DFT results

Q: What does r²SCAN give for the (010) surface plane of ScAlGe [Cmcm] (9.8 Å thick)?
A: The density of states within about 0.2 eV of the Fermi energy is 0.330 states/eV per atom.

Task: estimate the PBEsol result for the (110) surface plane of Mn$_{2}$PtPd [Pmmm] (4.4 Å thick) (remark: not the ground state).
Answer: density of states within about 0.2 eV of the Fermi energy 0.462 states/eV per atom and electron spin polarization in an energy window around E$_{F}$ -13.85 %

Q: What does r²SCAN give for the (010) surface plane of CrPtNi$_{3}$ [C2/m] (7.2 Å thick)?
A: The density of states within about 0.2 eV of the Fermi energy is 1.479 states/eV per atom.

Task: estimate the optB86b-vdW result for a (001)-cut slab of VCuAl (≈8-Å-thick layer).
Answer: density of states within about 0.2 eV of the Fermi energy 0.601 states/eV per atom

Task: estimate the HSE06 result for the (010) surface plane of Ru$_{3}$NiAl$_{6}$ [Amm2] (6.5 Å thick).
Answer: density of states within about 0.2 eV of the Fermi energy 0.465 states/eV per atom

Task: estimate the optB88-vdW result for the (11-20) surface of Cu3Al4 [R-3m] (4.2 Å film) (remark: doubtful).
Answer: density of states within about 0.2 eV of the Fermi energy 0.522 states/eV per atom

Task: estimate the PBEsol result for a (001)-cut slab of ZrGa$_{2}$Al$_{3}$ (about 12 Å thick, orientation given in the ordered crystal's axes, with zinc in place of the outermost aluminum).
Answer: density of states within about 0.2 eV of the Fermi energy 0.369 states/eV per atom

Task: estimate the r²SCAN result for the (11$\bar{2}$0) surface plane of Ir$_{3}$Pt [R$\bar{3}$m] (8.2 Å thick).
Answer: density of states within about 0.2 eV of the Fermi energy 1.182 states/eV per atom